First-principles data

When Pd5Se4 (I4/m) is calculated with LDA, the incompressibility is 82 GPa. When Sc2TeS2 (Immm) is calculated with r²SCAN+rVV10, the incompressibility is 57 GPa. We ran r²SCAN+rVV10 on TlCuMgCdS4 (I-4) and found that its incompressibility is 65 GPa. We ran r²SCAN+D4 on AlGeH3CO3 (R-3) and found that its incompressibility is 36 GPa. When LiYCuAl (F-43m) is calculated with r2SCAN, the incompressibility is 75 GPa. We ran r2SCAN on Rh (P-62m) and found that its incompressibility is 263 GPa. In the lab, Rh (Fm-3m) shows a bulk modulus of 270.4 GPa (298 K, isothermal). When Na2Ni2N (P4/mmm) is calculated with r2SCAN, the incompressibility is 93 GPa. We ran r²SCAN+rVV10 on BaYbS2 (R-3m) and found that its incompressibility is 57 GPa. We ran r²SCAN+rVV10 on Ca3GeSe2S2 (P3_1) and found that its incompressibility is 50 GPa. We ran r2SCAN on Ta2Mo2O11 (R-3m) and found that its incompressibility is 47 GPa. We ran r²SCAN+U+rVV10 on NaCaPbBiMn6O16 (Pm) and found that its incompressibility is 110 GPa. We ran r2SCAN on Ca36SnN12Te17 (C2) and found that its incompressibility is 49 GPa. When Na3HI2 (Pnma) is calculated with r²SCAN+rVV10, the incompressibility is 18 GPa. When LaIr2Si2 (P4/nmm) is calculated with r2SCAN, the incompressibility is 176 GPa. We ran r2SCAN on TaW2 (P-3m1) and found that its incompressibility is 280 GPa. When K2Na3In4I9 (I4/mmm) is calculated with r²SCAN+rVV10, the incompressibility is 17 GPa. When CZSiS (Pc) is calculated with r2SCAN, the incompressibility is 86 GPa. When Li2SrMo6Se6S2 (P1) is calculated with r²SCAN+rVV10, the incompressibility is 69 GPa. We ran r²SCAN+rVV10 on SnNb7S16 (Pmma) and found that its incompressibility is 48 GPa. We ran r²SCAN+U on La16Ni7GaO24F16 (P-1) and found that its incompressibility is 104 GPa. When ThOs2P2 (Pnma) is calculated with r²SCAN+rVV10, the incompressibility is 227 GPa. When Na2Y2Hg3 (P4mm) is calculated with r²SCAN+rVV10, the incompressibility is 26 GPa. When 312 MAX phase Zr3SnC2 is calculated with r2SCAN, the incompressibility is 158 GPa. We ran r2SCAN on NaCo3Se3 (P63/m) and found that its incompressibility is 34 GPa.